DFT results

| Crystal | System | Theory | Harmonic frequency 1 of 6 (lowest to highest) [cm⁻¹] | Harmonic frequency 2 of 6 (lowest to highest) [cm⁻¹] | Harmonic frequency 3 of 6 (lowest to highest) [cm⁻¹] | Harmonic frequency 4 of 6 (lowest to highest) [cm⁻¹] | Harmonic frequency 5 of 6 (lowest to highest) [cm⁻¹] | Harmonic frequency 6 of 6 (lowest to highest) [cm⁻¹] |
|---|---|---|---|---|---|---|---|---|
| gaseous SnF2I⁻ | singlet, anion of: difluoroiodotin | ωB97X-D3(BJ) | 106 | 112 | 176 | 190 | 502 | 523 |